At the r2SCAN+rVV10 shifted to the HSE06 gap level, C3H3CsN2O3S [P21/c] shows a photon energy hν at the 1 per micron onset of direct absorption of 6.00 eV, a calculated excess of the optical onset over the energy gap of 0.08 eV, a photon energy hν at the 10 per micron onset of direct absorption of 6.36 eV, an α at 589 nm (direct transitions only) of 0.00 per μm and a limiting efficiency of a 0.5-micrometre-thick solar cell based on the direct absorption spectrum of 0.0 %. According to r2SCAN shifted to the HSE06 gap, CaCu(SeO3)2 [C2/c] has a photon energy hν at the 1 per micron onset of direct absorption of 3.97 eV, a calculated excess of the optical onset over the energy gap of 0.02 eV, a photon energy hν at the 10 per micron onset of direct absorption of 3.97 eV, an α at 589 nm (direct transitions only) of 0.00 per μm and a limiting efficiency of a 0.5-micrometre-thick solar cell based on the direct absorption spectrum of 0.0 %. At the r2SCAN shifted to the HSE06 gap level, Sr3Si2B6O16 [P-1, #2] shows a photon energy hν at the 1 per micron onset of direct absorption of 8.25 eV, a calculated excess of the optical onset over the energy gap of 0.59 eV, a photon energy hν at the 10 per micron onset of direct absorption of 8.86 eV, an α at 589 nm (direct transitions only) of 0.00 per μm and a limiting efficiency of a 0.5-micrometre-thick solar cell based on the direct absorption spectrum of 0.0 %. At the r2SCAN+rVV10 shifted to the HSE06 gap level, C5H9DyN2O8 [C2221, #20] (remark: 4f levels left out) shows a photon energy hν at the 1 per micron onset of direct absorption of 6.44 eV, a calculated excess of the optical onset over the energy gap of 0.08 eV, a photon energy hν at the 10 per micron onset of direct absorption of 6.78 eV, an α at 589 nm (direct transitions only) of 0.00 per μm and a limiting efficiency of a 0.5-micrometre-thick solar cell based on the direct absorption spectrum of 0.0 %. According to r2SCAN+rVV10 shifted to the HSE06 gap, Cs6RaBr8 [R-3] has a photon energy hν at the 1 per micron onset of direct absorption of 5.35 eV, a calculated excess of the optical onset over the energy gap of 0.07 eV, a photon energy hν at the 10 per micron onset of direct absorption of 6.09 eV, an α at 589 nm (direct transitions only) of 0.00 per μm and a limiting efficiency of a 0.5-micrometre-thick solar cell based on the direct absorption spectrum of 0.0 %. At the r2SCAN+rVV10 shifted to the HSE06 gap level, C8H24AsInSi2 [P-1, #2] shows a photon energy hν at the 1 per micron onset of direct absorption of 4.82 eV, a calculated excess of the optical onset over the energy gap of 0.06 eV, a photon energy hν at the 10 per micron onset of direct absorption of 5.28 eV, an α at 589 nm (direct transitions only) of 0.00 per μm and a limiting efficiency of a 0.5-micrometre-thick solar cell based on the direct absorption spectrum of 0.0 %. At the r2SCAN+rVV10 shifted to the HSE06 gap level, C8H15F6N2P [P21/m, #11] shows a photon energy hν at the 1 per micron onset of direct absorption of 6.40 eV, a calculated excess of the optical onset over the energy gap of 0.00 eV, a photon energy hν at the 10 per micron onset of direct absorption of 6.41 eV, an α at 589 nm (direct transitions only) of 0.00 per μm and a limiting efficiency of a 0.5-micrometre-thick solar cell based on the direct absorption spectrum of 0.0 %. According to r2SCAN shifted to the HSE06 gap, PbYCuO3 [Cmcm] has a photon energy hν at the 1 per micron onset of direct absorption of 3.28 eV, a calculated excess of the optical onset over the energy gap of 0.33 eV, a photon energy hν at the 10 per micron onset of direct absorption of 3.52 eV, an α at 589 nm (direct transitions only) of 0.00 per μm and a limiting efficiency of a 0.5-micrometre-thick solar cell based on the direct absorption spectrum of 2.1 %. At the r2SCAN+rVV10 shifted to the HSE06 gap level, C16H16N2O2S2 [C2/c, #15] shows a photon energy hν at the 1 per micron onset of direct absorption of 4.83 eV, a calculated excess of the optical onset over the energy gap of 0.02 eV, a photon energy hν at the 10 per micron onset of direct absorption of 4.85 eV, an α at 589 nm (direct transitions only) of 0.00 per μm and a limiting efficiency of a 0.5-micrometre-thick solar cell based on the direct absorption spectrum of 0.0 %. At the r2SCAN+rVV10 shifted to the HSE06 gap level, Cs3Bi2P3S12 [P21/c, #14] shows a photon energy hν at the 1 per micron onset of direct absorption of 3.16 eV, a calculated excess of the optical onset over the energy gap of 0.35 eV, a photon energy hν at the 10 per micron onset of direct absorption of 3.56 eV, an α at 589 nm (direct transitions only) of 0.00 per μm and a limiting efficiency of a 0.5-micrometre-thick solar cell based on the direct absorption spectrum of 2.9 %. At the r2SCAN+U shifted to the HSE06 gap level, SrBi4Fe4TiO15 [Cm, #8] shows a photon energy hν at the 1 per micron onset of direct absorption of 3.85 eV, a calculated excess of the optical onset over the energy gap of 0.31 eV, a photon energy hν at the 10 per micron onset of direct absorption of 4.00 eV, an α at 589 nm (direct transitions only) of 0.00 per μm and a limiting efficiency of a 0.5-micrometre-thick solar cell based on the direct absorption spectrum of 0.2 %. According to r2SCAN+rVV10 shifted to the HSE06 gap, Na3Li2Br3Cl2 [I4/mmm, #139] has a photon energy hν at the 1 per micron onset of direct absorption of 5.56 eV, a calculated excess of the optical onset over the energy gap of 0.02 eV, a photon energy hν at the 10 per micron onset of direct absorption of 6.43 eV, an α at 589 nm (direct transitions only) of 0.00 per μm and a limiting efficiency of a 0.5-micrometre-thick solar cell based on the direct absorption spectrum of 0.0 %. According to r2SCAN+U+rVV10 shifted to the HSE06 gap, the cadmium vanadium chloride Cd3VCl8 [R-3m, #166] has a photon energy hν at the 1 per micron onset of direct absorption of 4.04 eV, a calculated excess of the optical onset over the energy gap of 0.89 eV, a photon energy hν at the 10 per micron onset of direct absorption of 6.04 eV, an α at 589 nm (direct transitions only) of 0.00 per μm and a limiting efficiency of a 0.5-micrometre-thick solar cell based on the direct absorption spectrum of 0.4 %. According to r2SCAN+rVV10 shifted to the HSE06 gap, the cesium cerium erbium sulfide Cs3CeEr2S6 [C2/m, #12] (remark: 4f levels left out) has a photon energy hν at the 1 per micron onset of direct absorption of 5.15 eV, a calculated excess of the optical onset over the energy gap of 2.36 eV, a photon energy hν at the 10 per micron onset of direct absorption of 5.26 eV, an α at 589 nm (direct transitions only) of 0.00 per μm and a limiting efficiency of a 0.5-micrometre-thick solar cell based on the direct absorption spectrum of 2.8 %. At the r2SCAN shifted to the HSE06 gap level, scheelite-type potassium pertechnetate shows a photon energy hν at the 1 per micron onset of direct absorption of 4.92 eV, a calculated excess of the optical onset over the energy gap of 0.14 eV, a photon energy hν at the 10 per micron onset of direct absorption of 4.99 eV, an α at 589 nm (direct transitions only) of 0.00 per μm and a limiting efficiency of a 0.5-micrometre-thick solar cell based on the direct absorption spectrum of 0.0 %. According to r2SCAN+rVV10 shifted to the HSE06 gap, C31H41ClCuN5O [P1, #1] has a photon energy hν at the 1 per micron onset of direct absorption of 3.10 eV, a calculated excess of the optical onset over the energy gap of 0.02 eV, a photon energy hν at the 10 per micron onset of direct absorption of 3.11 eV, an α at 589 nm (direct transitions only) of 0.00 per μm and a limiting efficiency of a 0.5-micrometre-thick solar cell based on the direct absorption spectrum of 2.6 %.